DFT results

According to PBEsol, NbWV4 (space group F-43m) (cell parameters taken from MnWV4) has a calculated band gap of 0.00 eV.
At the HSE06 level, Pt4Pd3Si (space group I4/mmm) shows a calculated band gap of 0.00 eV.
According to HSE06, BiTlF6 (space group R-3) has a calculated band gap of 3.62 eV.
According to r²SCAN+SOC, PtRhCuAl3 (space group Pmm2) has a calculated band gap of 0.00 eV.
According to r²SCAN+rVV10, NbCr7 (space group I4/mmm) has a calculated band gap of 0.00 eV.
At the HSE06 level, Ba4SnSiTe8 (space group Pm) shows a calculated band gap of 1.45 eV.
At the HSEsol level, NaBi2TaO6 (space group R3) (+3% biaxial strain in the (10-10) plane) shows a calculated band gap of 4.04 eV.
According to r2SCAN, Lu2Tl2SSe3 (space group P3m1) has a calculated band gap of 1.23 eV.
According to MS-PBEl, V6PtCd (space group Pm-3) (cell parameters taken from V6PtIn) has a calculated band gap of 0.00 eV.
At the HSE06 level, Sc2IrAg (space group Immm) shows a calculated band gap of 0.00 eV.
According to AM05+SOC, L12 MnPt3 (space group Pm-3m) has a calculated band gap of 0.00 eV.
At the DD-r²SCANH level, BeHg3TeS3 (space group R3m) (-1.6% uniaxial strain parallel to [1-100]) shows a calculated band gap of 1.26 eV.
At the HISS level, Ga3BN2P2 (space group P-4m2) (on the lattice of Al3BN2P2) shows a calculated band gap of 1.70 eV.
At the SCAN level, V6CoSe2 (space group P-62m) shows a calculated band gap of 0.00 eV.
According to PBEsol, HfZrCSe (space group P6_3mc) has a calculated band gap of 0.00 eV.
According to QSGW, LiGaSeS (space group I2_12_12_1) has a calculated band gap of 4.73 eV.
At the HSE06 level, Sc2ZrIn (space group P4/mmm) (+1% (001) biaxial strain) shows a calculated band gap of 0.00 eV.
According to PBEsol, Ga4N3P (space group Pm) (cell parameters taken from Al4N3P) has a calculated band gap of 0.00 eV.
According to HSE06, Zr3VCN (space group Imm2) (cell parameters taken from Ti3VCN) has a calculated band gap of 0.00 eV.
According to HSE12s, MoCu2Ni (space group P4/mmm) (cell parameters taken from MoRu2Ni) has a calculated band gap of 0.00 eV.
According to SCAN, B5N4As (space group I-4m2) has a calculated band gap of 0.17 eV.
According to HSE06, MgCdGe2As4 (space group I-4) has a calculated band gap of 1.03 eV.
According to TASK, ZnSe (space group P4_2/mnm) has a calculated band gap of 3.07 eV. Measurements on ZnSe (sphalerite, F-43m) find a band gap of 2.58 eV (at Γ).
At the rSCAN level, CaAuAs (space group P6_3mc) shows a calculated band gap of 0.00 eV.